Compound & Symmetry & Case & Method & Remark & Result \\
\hline
Al5As3Sb2 & Cm & (010) surface, 4.2 Å film & MS2 & - & IP 5.64 eV \\
Ti$_{4}$SiBi$_{2}$ & - & film, in (101) orientation,, ~9 Å thick, indexed on the ordered crystal's axes & PBEsol & - & unit cell dimension a 7.737 angstrom; lattice constant b 7.737 angstrom; mean nearest-neighbour distance 2.593 angstrom; thickness t measured between outermost atomic centres 7.741 angstrom \\
Au4Ag7Sb & C2/m & (100) surface, 13.0 Å film & PBEsol & - & surface energy per unit area 1.11 J/m2 \\
Ti$_{2}$Pd$_{2}$InSb & Fdd2 & Cd-on-In substitution, 1 out of 4 & r2SCAN & - & substitution energy 1.19 eV \\
6R-tantalum(IV) selenide & - & Br-on-Se substitution (site 1 of 4), 1 out of 16 & r2SCAN & - & DOS near E$_{F}$ (about ±0.4 eV) 0.573 states/eV per atom \\
trinickel boride (Ni$_{3}$B) & Cmcm & - & r2SCAN & - & DOS near E$_{F}$ (about ±0.4 eV) 0.801 states/eV per atom \\
Hf$_{3}$MnN & Cmcm & neutral Hf vacancy (site 1 of 2), periodic cell with 30 atoms & PBEsol & - & DOS near E$_{F}$ (about ±0.4 eV) 0.816 states/eV per atom; spin polarisation near the Fermi level -2.36 %; total magnetic moment per cell 1.472 μ_B; largest atomic spin magnetic moment 0.951 μ_B \\
BaZnCr2O8 & R-3 & neutral Zn-on-Cr antisite, 36-atom cell, from the pure elements & r2SCAN & - & defect formation enthalpy ΔH$_{f}$ 9.38 eV \\
GaAl$_{6}$As$_{7}$ & R3 & neutral As vacancy (site 2 of 3), periodic cell with 56 atoms & PBEsol & - & total magnetic moment per cell 1 μ_B; largest atomic spin magnetic moment 0.163 μ_B \\
CuClI & P$\bar{1}$ & (100)-oriented surface, d$_{slab}$ = 8.1 Å & HSE06 & - & WF 6.71 eV \\
AgCrO$_{3}$F & C2/m & - & HSE06+D3 & - & volume per atom 15.5 Å³ per atom \\
SrRhGa$_{3}$ & I4mm & - & r2SCAN+SOC & doubtful: it includes the strain energy of another functional's geometry & formation energy from the elements -0.59 eV atom⁻¹ \\
Sn2Se3 & R-3c & (10-11) surface, 5.8 Å film & PET-OMAD-S (machine-learned potential) & - & surface energy per unit area 0.30 J/m2 \\
CaPdIn$_{2}$ & - & film, in (001) orientation,, thickness of about 8 Å, with substitution of the outermost In by Cd & PBEsol & - & WF 3.92 eV \\
Sc3PtZn3Si2 & P-62m & - & MACE-MPA-0 (machine-learned potential) & without LO-TO splitting & highest phonon wavenumber at q = 0 (without LO–TO splitting) 249 cm⁻¹ \\
ZrAuAl$_{2}$ & P4/mmm & Hg-on-Al substitution, 1 out of 16 & r2SCAN+SOC & - & DOS near E$_{F}$ (about ±0.4 eV) 0.384 states/eV per atom \\
Sr3ScRhO6 & R-3c & Ag substituting for Sr, 1 in 12 & LDA & doubtful & total magnetic moment per cell 0.014 μ_B; largest atomic spin magnetic moment 0.002 μ_B \\
Mg$_{8}$SiSn$_{3}$ & Pm$\bar{3}$m & (111)-oriented surface, d$_{slab}$ = 3.8 Å & LDA & doubtful: it includes the strain energy of another functional's geometry & surface energy per unit area 0.63 J/m2 \\
Cs$_{3}$RbMg$_{4}$P$_{4}$ & I4mm & - & TPSS & doubtful: it includes the strain energy of another functional's geometry & alloy formation enthalpy from the P4/nmm parent compounds CsMgP and RbMgP 2.340 meV/atom \\
Mg$_{3}$Y$_{3}$PtSi$_{2}$ & P$\bar{6}$2m & - & r2SCAN+SOC & - & volume per atom 21.3 Å³ per atom \\
Fe2Pd8Ag & - & (100) film, about 13 Å thick (on the ordered crystal's own axes) & PBEsol & - & total magnetic moment per atom 0.82 Bohr magnetons per atom \\
ScHfZr$_{6}$ & P$\bar{6}$m2 & neutral Hf on the Zr site (site 2 of 2), periodic cell with 24 atoms & r2SCAN & - & average outward movement of the atoms coordinating the defect site -0.010 angstrom; largest atomic shift in the host crystal 0.012 angstrom \\
Ti$_{6}$PtAu & Pm$\bar{3}$ & neutral Au vacancy, periodic cell with 32 atoms & HSE06 & - & DOS near E$_{F}$ (about ±0.4 eV) 0.694 states/eV per atom \\
Sc$_{4}$InBiN$_{2}$ & P$\bar{6}$m2 & neutral Bi vacancy, pure-element reservoirs, 32-atom supercell & r2SCAN & - & defect formation enthalpy ΔH$_{f}$ 0.79 eV \\